DFT results

Task: estimate the LDA on r2SCAN+rVV10 geometries result for a substrate-free Hf0.5Zr0.5O2 film 6 cation layers thick, cut parallel to the (001) plane of the antipolar Pbca crystal (indexed on a 10.0 × 5.2 × 5.1 Å cell, Hf and Zr in alternate planes, bare, doped with 1 Ge for Hf per 53 Å² cell, dopants in the second cation layer) (remark: not checked against measurements).
Answer: Ge dissolution energy from rutile-phase GeO2, with monoclinic HfO2 as by-product 0.531 eV per Ge and doping-induced shift of the dopant-side vacuum level relative to the far-side vacuum level 0.90 eV

Task: estimate the r2SCAN+rVV10 result for an isolated TiO2(101) slab of 6 cation layers cleaved from bulk anatase (I41/amd) (2×1 cell, bare, 1 Ge_Ti per 39 Å² cell, dopants in the middle layers) (remark: not checked against measurements).
Answer: solution energy (taking up rutile GeO2 and giving off rutile TiO2) 0.375 eV per Ge and absolute change in vacuum-level offset upon doping 0.02 eV